{"compound": "SiO₂(101) (α-cristobalite, single SiOH: 4.9 nm⁻²)", "system": "C atom (in a molecule with no bond to the surface; bonded to 2 H, O and C; one of 3 alike) of intact adsorbed (3-aminopropyl)triethoxysilane, adsorption density 0.61 nm⁻²", "method": "r2SCAN ΔSCF on r2SCAN+rVV10 geometries", "remark": "its lab check passed, but had no case like this", "BE(C 1s) relative to E_vac of the surface prior to adsorption (single-line experimental calibration) [eV]": 292.26}